DFT results

## cubic diamond (C), Nb substitutional (Nb_C), charge 0, spin 1/2, about D2d symmetry, nucleus: Nb with 12 C at 1.89 to 2.59 Å, part of the defect and with the most spin
HSE06 results
remark: transition-metal guests' couplings missed their lab check; much of the isotropic part may be the PAW potential's error; the PAW potential put a test molecule's isotropic part far off; the orbital term is left out, and may be large
smallest-magnitude ⁹³Nb A-tensor eigenvalue: -23.5 MHz
⁹³Nb HFC principal value (middle in magnitude): -23.5 MHz
⁹³Nb principal hyperfine coupling constant of largest magnitude: -259 MHz
core spin-polarization correction to the Fermi-contact hyperfine parameter a_iso of ⁹³Nb: -35.9 MHz